With r²SCAN, we obtain for a Ga atom (bonded to 5 O; to 4 O without the defect; 3.13 Å from the defect) at an O vacancy (charge +2; the missing O was bonded to 2 Ga and 1 Zn; nearest metals Ga at 2.3 Å, Zn at 2.3 Å, Ga at 2.4 Å, Ga at 3.1 Å and Ga at 3.4 Å) in amorphous GaZnO_x (Ga/Zn = 2/1) (remark: not checked against measurements; a learned potential made the glass; without the cell's charged background, about 0.2 eV higher per unit of positive charge; with the core hole its sign may differ) an initial-state ΔBE(Ga 1s) vs. the Ga mean in the defect-free film of 0.64 eV and a ΔE_B(Ga 1s, initial state) with respect to the same site in the defect-free cell of 0.56 eV.
Calculations on a Ga atom (neighbours O at 1.78, 1.84, 1.88 and 2.09 Å; nearest metal Ga at 3.11 Å; 1.68 Å from the defect) at an O vacancy (charge +2; the missing O was bonded to 3 Ga; nearest metals Ga at 1.7 Å, Ga at 2.4 Å, Ga at 2.7 Å, Ga at 2.9 Å and Ga at 3.2 Å) in amorphous Ga-Zn oxide (Ga:Zn = 5:1) with r²SCAN (remark: not checked against measurements; a learned potential made the glass; without the cell's charged background, about 0.2 eV higher per unit of positive charge; with the core hole its sign may differ) yield an initial-state ΔBE(Ga 1s) vs. the Ga mean in the defect-free film of 0.45 eV and a ΔE_B(Ga 1s, initial state) with respect to the same site in the defect-free cell of 1.04 eV.
With r²SCAN, we obtain for a Ga atom (bonded to 5 O; to 4 O without the defect; 3.24 Å from the defect) at an O vacancy (charge +2; the missing O was bonded to 3 Ga; nearest metals Ga at 1.9 Å, Ga at 2.2 Å, Ga at 2.9 Å, Ga at 3.0 Å and Ga at 3.2 Å) in amorphous Ga2O3 (a-Ga2O3) (remark: not checked against measurements; a learned potential made the glass; includes a lasting rearrangement of the glass; without the cell's charged background, about 0.2 eV higher per unit of positive charge; with the core hole its sign may differ) an initial-state ΔBE(Ga 1s) vs. the Ga mean in the defect-free film of -0.24 eV and a ΔE_B(Ga 1s, initial state) with respect to the same site in the defect-free cell of -0.25 eV.